With r2SCAN+rVV10, we obtain for rhombohedral Bi6 Cd1 [R-3] a magnetic moment of 0.00 μB/atom.